Calculated properties

Within DFT (LDA), Ag5AuIn2 (C222) is found to have a N(E) within ~0.4 eV of E$_{F}$ of 0.286 states/eV per atom.
Within DFT (PBE), B substituting for Si (site 3 of 4) in SiO2 (P1) (1 in 16) is found to have a unit-cell parameter a of 4.893 Å, a lattice parameter b of 7.073 Å, a unit cell dimension c of 7.176 Å, an average distance from the impurity site to the 4 nearest atoms of 1.473 Å and an atomic volume change ΔΩ/Ω$_{0}$ of -2.461 %.
Within DFT (PBE), CoMnLi$_{2}$As$_{2}$ (001) (P-4m2, #115) (18.7 Å film) (remark: doubtful) is found to have a N(E) within ~0.2 eV of E$_{F}$ of 0.564 states/eV per atom, a degree of spin polarisation around E$_{F}$ of -2.02 % and a maximum site-projected spin moment of 2.491 μ_B.
MoWSeTe$_{3}$ (Pm, #6) was studied in PBE0@PBE, where its calculated min. direct gap equals 1.967 eV.
Within DFT (PBE), NiPdGe (100) (P4/nmm, #129) (5.4 Å film) (remark: doubtful: it includes the strain energy of another functional's geometry) is found to have a specific surface energy of 1.59 J m⁻².
A neutral W vacancy (site 1 of 2) in W2Mo2S5Se3 (P3m1) (36-atom cell, from the pure elements) was studied in PBE+D3(BJ), where its defect formation enthalpy ΔH$_{f}$ equals 6.21 eV.
Sn$_{2}$PbBaF$_{8}$ (C2/m, #12) was studied in DFT (LDA), where its reciprocal of the direction-averaged inverse hole effective mass equals 2.584 mₑ.
MnNbGe (P-62m, #189) was studied in DFT (PBE) (remark: doubtful: it includes the strain energy of another functional's geometry), where its formation energy equals -0.24 eV atom⁻¹.